DFT results

When a substitutional Pb impurity at the Sb site (site 1 of 2) in GeSb2S4 in R3m (1 of 8 replaced) is calculated with rev-vdW-DF2, the unit cell dimension a is 3.862 angstrom, the cell parameter along the c axis is 37.68 angstrom, the average distance from the dopant site to its 6 nearest neighbors is 2.905 angstrom and the relative change in volume per atom is -0.103 %.

We ran r2SCAN meta-GGA on the neutral Si vacancy (next to 8 Pd and 1 Pt) in PtPd5GeSi2 in P1 (supercell of 27 atoms) and found that its average outward breathing displacement of the defect's nearest neighbours is 0.050 angstrom and its maximum atomic displacement in the host lattice is 0.195 angstrom.

When CrFe in Pm-3m is calculated with DFT (PBE), the N(E) within ~0.4 eV of E_F is 1.540 states/eV per atom, the spin polarisation of the electronic states near the Fermi level is 58.25 %, the largest local magnetic moment (spin contribution) is 1.333 μB, the isotropically averaged Drude plasma energy is 5.439 eV and the direction-averaged resistivity scaling figure of merit (ρ_0λ) is 5.205 10⁻¹⁶ Ω m².

When the (10-10) NiAs-type molybdenum mononitride surface in P63/mmc (10.0-Å-thick slab) is calculated with DFT-LDA, the average distance from each atom to its closest neighbor is 2.102 angstrom, the slab thickness between the outermost nuclei is 8.761 angstrom and the shortest nearest-neighbor distance is 2.082 angstrom.